RuMn₂Te₆ (P3̄1m) by HSE → calculated VBM–CBM gap 0.00 eV
YZrIr4 (F-43m) by r²SCAN → Re(ε) at 633 nm -0.06, optical dielectric constant (imaginary part, 633 nm) 47
SnBiCsTe₃ (P2₁/m) by r²SCAN shifted to the HSE06 gap with spin–orbit coupling → static refractive index n(0) 3.61, electronic part of the relative permittivity (εel) 13.1, 589 nm refractive index 3.75, Δn(λ → ∞) 1.060, optical anisotropy Δn (589 nm) 0.783, E_onset (direct absorption, α = 1/μm) 0.84 eV
YPoI (Pmmn) by r²SCAN+rVV10 → magnitude of e²qQ/h at the I site 266 MHz, maximum iodine nuclear quadrupole resonance (NQR) frequency 79.3 MHz
YRhO3 (C2/c) by r²SCAN → energy above the hull (EAH) 86 meV per atom, atomisation energy per atom 5.97 eV atom⁻¹, crystal density 6.82 g/cm³
Au₃RuSc₄ (P4/mmm) by r²SCAN → Sc 3d projected DOS at the Fermi level (states/eV per Sc atom) 0.59, Ru 4d projected DOS at the Fermi level (states/eV per Ru atom) 0.29, Au 5d projected DOS at the Fermi level (states/eV per Au atom) 0.098
PuPdBa₂O₆ (R3̄) by r²SCAN+U → Bader volume averaged over Ba sites 22.4 Å³, Bader volume averaged over Pd sites 10.9 Å³, Bader volume averaged over Pu sites 14.9 Å³, Bader volume averaged over O sites 12.8 Å³
Ti3MoB4 (Pm) by r²SCAN → Ti 3d projected DOS at the Fermi level (states/eV per Ti atom) 0.67, Mo 4d projected DOS at the Fermi level (states/eV per Mo atom) 0.76, B 2p projected DOS at the Fermi level (states/eV per B atom) 0.071